First-principles data

Formula	System	Theory	Remark	Result
clean (110) surface of tungsten	HfI4 adsorbed on a full inhibitor layer of ethanol (bound by EtOH → C2H5O* + ½ H2; 6.7 per nm²), 1.48 nm² supercell	transition-state theory on optB88-vdW//r2SCAN+rVV10	not checked against measurements; with estimated vibrations	Arrhenius activation energy of molecular desorption at 250 °C 0.64 eV; log10 k_des (k_des in s⁻¹) for desorption of the intact molecule at 150 °C 10.1; log10 k_des (k_des in s⁻¹) for desorption of the intact molecule at 250 °C 11.6; log10 k_des (k_des in s⁻¹) for desorption of the intact molecule at 350 °C 12.6
the gas-phase protolysis MoF6 + CH3OH → Mo(CH3O)F5 + HF	-	ωB97X-D3(BJ)	-	entropy of reaction at 298 K and 1 bar 8.2 J/(mol K); zero-point energy correction to the reaction enthalpy -5.6 kJ/mol
fcc Al(111) with 3.6 O atoms per nm², deposited at random and annealed	mean of 2 samples, 111 Å² surface cell	r2SCAN + Boltzmann transport	this method missed its lab check; the samples are probably one ordered structure	surface diffuseness 1 − p (0 = fully specular) 0.885; thickness-normalized surface resistivity contribution, Δρ·t per surface, thick film 8.38 μΩ cm nm
gaseous Ga(NEt2)3	name: tris(diethylamido)gallium	PBE0-D3(BJ)//ωB97X-D3(BJ)	-	vertical IE 6.96 eV
clean (0001) surface of ruthenium	reaction MoO2Cl2 → MoO2Cl* + Cl* at a full inhibitor layer of butanal (bound by butanal → C4H7O* + ½ H2; 3.8 per nm²), supercell area 1.57 nm², p_gas = 10 Pa	transition-state theory on optB88-vdW//r2SCAN+rVV10	not checked against measurements; from a constrained structure, not a true saddle; the product can fall back, so it assumes a further step that takes 1 s; the top lies beyond the product, and no barrier on the way was located; with estimated vibrations	log10 of the net turnover frequency in s⁻¹ at 250 °C, neglecting competing reactions -0.6
clean (0001)-oriented α-Al2O3 surface	C atom (bonded to 3 H and C; one of 8 alike) of intact adsorbed Ti(OiPr)4, at a coverage of 0.73/nm²	r2SCAN ΔSCF on r2SCAN+rVV10 geometries	its lab check passed, but had no case like this	C 1s core-level binding energy (CLBE, from the surface's pre-adsorption vacuum level, aligned to one measured peak) 289.95 eV
pseudomorphic Pd film on V(110)	-	r2SCAN+rVV10	this method missed its lab check on wetting; the program warned about an electronic state; the slab's magnetism may be an artefact	binding energy per atom of the first monolayer relative to free atoms (positive = bound) 5.34 eV
Si(110) surface with each outermost Si atom capped by one H atom	surface Si atom (bonded to 3 Si, and to O of the adsorbate; 0.1 Å above the adsorbate-free surface's top heavy atom) beside reacted acetylacetone (enol) (turned into C5H9O2 (with H from the slab, on Si)), at a coverage of 0.80/nm²	r2SCAN+rVV10	other products may be lower	lower end of the Si–Si bond-length range 2.35 Å; longest Si–Si bond length 2.36 Å; d(Si–O_ads) 1.67 Å
diamond (carbon)	Ti in an interstitial position (Ti_i), charge-neutral	PBEsol (partly with r2SCAN force constants) + T-matrix	not checked against measurements; from a small supercell, whose images affect the defect strongly	phonon frequency at the scattering resonance 9.6 THz
amorphous MgSiO3	reaction Si-O + NH3 → Si-NH2 + H-O of one molecule with one Si-O bond, at one 1.62 Å bond picked as typical, with the attacked Si bonded to 4 O, and the leaving O to 1 Si and 3 Mg at angles of 80°, 128° and 139° to the bond	r2SCAN on r2SCAN+rVV10 geometries	the same calculation in r2SCAN+rVV10 missed its lab check on reaction energies; a learned potential made the glass; other bonds change too; the search is unsure in glasses with a metal; includes a settling of the glass itself; counted from a lower form of the glass	reaction energy ΔE referenced to the isolated molecule and the bare glass, negative if favorable 1.95 eV
isolated neutral Sc–As atom pair	lowest electronic state found, classical scattering, repulsive part of the potential, vs. center-of-mass energy	scalar-relativistic LDA	not checked against measurements	MTCS at 100 eV 3.79 Å²; MTCS at 300 eV 2.28 Å²; MTCS at 1000 eV 1.13 Å²; MTCS at 3000 eV 0.565 Å²
gas-phase reaction e + (CuH)2 → e + CuH⁺ + CuH⁻	-	PBE0-D3(BJ)//ωB97X-D3(BJ)	not checked against measurements; the double hybrid and the other functionals disagree	reaction threshold energy from thermochemistry at 0 K 10.16 eV
gas-phase reaction TeEt2 + HF → TeEtF + C2H6	-	ωB97M-V//PBE0-D3(BJ)	not checked against measurements; the barrier from the reactants' complex may be much higher	one-step activation enthalpy at 298 K relative to the separated reactants 208.5 kJ/mol; one-step free-energy barrier at T = 298 K and p = 1 bar, measured from the isolated reactants 249 kJ/mol; one-step free-energy barrier at T = 500 K and p = 1 bar, measured from the isolated reactants 277 kJ/mol; one-step free-energy barrier at T = 700 K and p = 1 bar, measured from the isolated reactants 305 kJ/mol
intermediate of the gas-phase oxidative addition NbCp(CO)3 + H2 → NbH2Cp(CO)3	singlet, with both the reactant and the product bonds	PBE0-D3(BJ)//ωB97X-D3(BJ)	not checked against measurements	relative enthalpy ΔH at 298 K (isolated reactants taken as zero) -84.1 kJ/mol
clean TiN(100) surface	reaction Mo(NtBu)2(NMe2)2 → C12H29MoN4* + H* (by C-H scission, with the H going to the surface's N; Mo(NtBu)2(NMe2)2 = bis(tert-butylimido)bis(dimethylamido)molybdenum), 1.78 nm² supercell	rev-vdW-DF2//r2SCAN+rVV10	not checked against measurements; other bonds change too; the product is barely a minimum	reaction energy from the separated reactants to the adsorbed products -1.67 eV
gas-phase dissociation BCl2(NHtBu) → BCl2 + NHtBu	-	r2SCAN-D4//ωB97X-D3(BJ)	not checked against measurements	D_0 5.18 eV